DFT results

crystal, space group, system, functional, remark, result
Mg2TiAu3, P4/mmm, "(110) surface, 8.9 Å slab", vdW-DF-C09, doubtful: it includes the strain energy of another functional's geometry, surface energy γ 1.52 J m-2
YScCS, P6_3mc, "(11-20) surface, 7.1 Å slab", HSE06, -, electron affinity (EA) 2.36 eV
Cs4CrSe4, I-42m, -, vdW-DF2, -, magnetic moment per atom 0.22 μ_B/atom
Hf2TaTiV4Ge4, Amm2, -, r²SCAN, -, E_form -0.62 eV atom⁻¹
epsilon-Ti2N, P42/mnm, "O substituting for N, 1 in 8", optB88-vdW, -, density of states within about 0.4 eV of the Fermi energy 0.540 states/eV per atom
La2AsTe, P4/mmm, "(110) surface, 12.5 Å film", vdW-DF2, -, work function 3.21 eV
MnFe2Ni2, R-3m, "(0001) surface, 4.0 Å slab", HISS, -, maximum spin magnetic moment on a single atom 4.156 μ_B
Ca3YAu4, Im-3m, "sodium incorporated on the calcium sublattice (NaCa), 1-in-12 replacement", WC, -, density of states within about 0.4 eV of the Fermi energy 0.627 states/eV per atom
Ba2CoB2O6, C2/m, "(100) surface, 4.2 Å slab", HSE06, not the ground state, theoretical band-gap energy 3.43 eV
Y3Ge2, P4/mbm, "(101) surface, 3.7 Å slab", HSE06, doubtful: it includes the strain energy of another functional's geometry, surface energy γ 1.43 J m-2
α-Na2UO4, -, "(100) surface, 5.7 Å slab", PBEsol, -, electron affinity (EA) 3.34 eV
CdAt2, R-3m, "sheet, 4 layers", PBEsol, -, electron affinity (EA) 4.35 eV
BaPt4B4, I4/m, "gallium incorporated on the boron sublattice (GaB), 1-in-12 replacement", rev-vdW-DF2, -, density of states within about 0.4 eV of the Fermi energy 0.264 states/eV per atom
Hf4CrN3, P6_3/mmc, "titanium incorporated on the hafnium sublattice (TiHf) (3-fold site), 12.5% Ti substitution", PBEsol, -, density of states within about 0.4 eV of the Fermi energy 0.515 states/eV per atom; spin polarisation of the electronic states near the Fermi level 4.58 %; M_tot per cell 4.896 μ_B; maximum spin magnetic moment on a single atom 2.494 μ_B
Sn2Se3, R-3m, "neutral tin vacancy (VSn), 35-atom supercell, Sn-rich conditions", LDA, doubtful: it includes the strain energy of another functional's geometry, formation enthalpy 1.77 eV
Ba4AgZn, P4/mmm, "palladium incorporated on the silver sublattice (PdAg), 11.1% Pd substitution", r²SCAN, -, unit-cell parameter a 4.146 angstrom; c-axis length 15.18 angstrom; average of the 8 shortest interatomic distances from the doping site 3.415 angstrom; lattice volume change on a per-atom basis -0.745 %
Ti2W5, R-3m, "tantalum incorporated on the tungsten sublattice (TaW) (next to 6 Ti and 8 W), 5% Ta substitution", PBEsol, -, density of states within about 0.4 eV of the Fermi energy 0.859 states/eV per atom
Ru2RhNi2Al5, P4mm, "(110) surface, 6.3 Å slab", HSE06, -, theoretical band-gap energy 0.00 eV
Hf2Zr2VN5, C2/m, -, PET-OMat-S (machine-learned potential), without LO-TO splitting, highest optical phonon frequency at Γ 581 cm-1
3R beta-CuCNS, R3m, "vanadium incorporated on the copper sublattice, 12.5% V substitution", r²SCAN, -, M_tot per cell 4 μ_B
Ba4SbS2, P2_1/m, "neutral barium interstitial (Ba_i), 28 atoms/cell", r²SCAN, -, density of states within about 0.4 eV of the Fermi energy 0.519 states/eV per atom
Rb2Te5, C2/m, "(001) surface, 15.3 Å slab", vdW-DF2, -, theoretical min. direct gap 0.354 eV
InGa3Al3N7, Cm, -, PBEsol, -, electron band mass 0.21 m₀
Hf6TiN7, R-3, "neutral nitrogen vacancy (VN) (next to 6 Hf), supercell size: 28 atoms, reference: pure elements", PET-OMAD-S (machine-learned potential), -, formation enthalpy 3.39 eV
orthorhombic PtSi, Pnma, "Pd substituting for Si, 1 in 16", r²SCAN, -, density of states within about 0.4 eV of the Fermi energy 0.208 states/eV per atom
LaPdZn2Si, Imm2, -, PET-OMat-S (machine-learned potential), -, lowest zone-center optical phonon frequency (negative if imaginary) 61.33 cm-1
NiAu4, I4/m, "(100) surface, 9.5 Å slab", EAM (force field), -, surface energy γ 1.32 J m-2
Hf3NbN4, R-3m, "(11-20) surface, 4.7 Å slab", r2SCAN+rVV10, -, surface energy γ 3.11 J m-2
Li2HgBr4, P-42m, "gallium incorporated on the mercury sublattice (GaHg), 1-in-4 replacement", PBEsol+D3(BJ), doubtful: it includes the strain energy of another functional's geometry, ΔE_sub 0.33 eV
BaMg2N2O8, P-3, -, LDA, -, E_form -1.73 eV atom⁻¹
TiCrCo10, P1, -, r²SCAN, doubtful, density of states within about 0.4 eV of the Fermi energy 1.027 states/eV per atom; spin polarisation of the electronic states near the Fermi level -41.14 %; maximum spin magnetic moment on a single atom 1.683 μ_B
orthorhombic LaInO3, Pnma, "yttrium incorporated on the lanthanum sublattice (YLa), 1-in-8 replacement", PBEsol, -, ΔE_sub 0.00 eV